trigonal F<sub>6</sub>SrZn<sub>2</sub> [P-31m, #162] by r²SCAN → formation energy per atom -3.13 eV atom⁻¹
tetragonal Ga<sub>2</sub>Hf<sub>2</sub>V [P4/mbm, #127] by r²SCAN → formation energy per atom -0.51 eV atom⁻¹
monoclinic Mg<sub>4</sub>PdPt [C2/m, #12] by r²SCAN → formation energy per atom -0.59 eV atom⁻¹
orthorhombic strontium monogermanide (SrGe) [Cmcm, #63] by r²SCAN → formation energy per atom -0.70 eV atom⁻¹
Sc2TaWC4 [P2/m] by r²SCAN → formation energy per atom -0.66 eV atom⁻¹
orthorhombic AlCsF<sub>6</sub>Zn [Imma, #74] by r²SCAN → formation energy per atom -3.34 eV atom⁻¹
monoclinic AgMg<sub>6</sub>Pd<sub>3</sub> [P2<sub>1</sub>/m, #11] by r²SCAN → formation energy per atom -0.48 eV atom⁻¹
CsRhF5 [Imma] by r²SCAN → formation energy per atom -2.18 eV atom⁻¹
trigonal AlGaSSe [P3m1, #156] by r2SCAN+rVV10 → formation energy per atom -0.83 eV atom⁻¹
tetragonal B<sub>2</sub>Ir<sub>5</sub>Mn<sub>2</sub>Sn [P4/mbm, #127] by r²SCAN → formation energy per atom -0.36 eV atom⁻¹
monoclinic Ho<sub>2</sub>K<sub>2</sub>S<sub>6</sub>U [C2/m, #12] by r2SCAN+rVV10 → formation energy per atom -2.08 eV atom⁻¹
orthorhombic AgBaCeSSe<sub>2</sub> [Cmcm, #63] by r2SCAN+rVV10 → formation energy per atom -1.86 eV atom⁻¹
orthorhombic AgSbYb [Pnma, #62] by r²SCAN → formation energy per atom -0.77 eV atom⁻¹
orthorhombic Ge<sub>4</sub>La<sub>3</sub>Rh<sub>4</sub> [Immm, #71] by r²SCAN → formation energy per atom -0.99 eV atom⁻¹
orthorhombic AgLa<sub>7</sub>Pt<sub>5</sub> [Cmcm, #63] by r²SCAN → formation energy per atom -1.01 eV atom⁻¹
orthorhombic AuBaBi<sub>3</sub> [Pmn2<sub>1</sub>, #31] by r2SCAN+rVV10 → formation energy per atom -0.45 eV atom⁻¹
Ir2Cu3 [R-3m] by r²SCAN → formation energy per atom 0.07 eV atom⁻¹
cubic rubidium hexafluoroscandate (Rb<sub>3</sub>ScF<sub>6</sub>) [Fm-3m, #225] by r²SCAN → formation energy per atom -3.52 eV atom⁻¹
monoclinic GaIn<sub>2</sub>S<sub>6</sub>Y [C2/c, #15] by r2SCAN+rVV10 → formation energy per atom -1.11 eV atom⁻¹
SrAu2InAl [P4/nmm] by r²SCAN → formation energy per atom -0.69 eV atom⁻¹
triclinic C<sub>13</sub>H<sub>10</sub>CrO<sub>5</sub> [P-1, #2] by r2SCAN+rVV10 → formation energy per atom -0.33 eV atom⁻¹
orthorhombic Ca<sub>4</sub>Ga<sub>3</sub>Ni [Pmm2, #25] by r²SCAN → formation energy per atom -0.42 eV atom⁻¹
trigonal Cl<sub>6</sub>InLiZn [P-31c, #163] by r²SCAN → formation energy per atom -1.51 eV atom⁻¹
monoclinic Ca<sub>2</sub>FeN<sub>2</sub> [C2/m, #12] by r²SCAN → formation energy per atom -0.90 eV atom⁻¹